crystal	system	method	remark	result
amorphous In-Ga-Zn-O (In:Ga:Zn = 1:4:1)	Ga atom (bonded to 4 O; 2.77 Å from the defect) at an O vacancy holding two H (charge +2; as one H on metal and a hydroxyl; the missing O was bonded to 1 In, 1 Ga and 1 Zn; nearest metals Ga at 2.1 Å, Zn at 2.2 Å, In at 2.7 Å, Ga at 2.8 Å and Zn at 3.1 Å)	LAK on r²SCAN geometries	such values missed their lab check; a learned potential made the glass	quadrupole coupling C_Q of ⁷¹Ga 13.6 MHz
amorphous In-Ga-Zn-O (In:Ga:Zn = 2:3:1)	Ga atom (bonded to 4 O; to 5 O without the defect; 3.93 Å from the defect) at interstitial H (charge -1; as H on metal; nearest metals In at 1.8 Å, Zn at 1.9 Å, Ga at 2.3 Å, In at 2.6 Å and In at 3.5 Å)	HSE06 on r²SCAN geometries	such values missed their lab check; a learned potential made the glass; usually not the lowest form at this charge; includes a lasting rearrangement of the glass	quadrupole coupling C_Q of ⁷¹Ga 20.8 MHz
gallium zinc oxide (amorphous, 2 Ga per 1 Zn)	Ga atom (bonded to 4 O; 3.68 Å from the defect) at an O vacancy holding one H (charge +1; as H on metal; the missing O was bonded to 2 Ga and 1 Zn; nearest metals Ga at 1.7 Å, Zn at 3.0 Å, Ga at 3.0 Å, Ga at 3.2 Å and Ga at 3.5 Å)	HSE06 on r²SCAN geometries	such values missed their lab check; a learned potential made the glass; includes a lasting rearrangement of the glass	quadrupole coupling C_Q of ⁷¹Ga -16.3 MHz
amorphous Ga2O3	Ga atom (with a share of the trapped electrons; neighbours O at 1.89, 1.92 and 1.98 Å; nearest metal Ga at 2.50 Å; 4.75 Å from the defect) at interstitial H (charge -1; as a hydroxyl; nearest metals Ga at 2.4 Å, Ga at 2.4 Å, Ga at 2.9 Å, Ga at 3.3 Å and Ga at 3.4 Å)	LAK on r²SCAN geometries	such values missed their lab check; a learned potential made the glass; metals trap two of the electrons; includes a lasting rearrangement of the glass	quadrupole coupling C_Q of ⁷¹Ga -34.6 MHz; field-gradient asymmetry η 0.39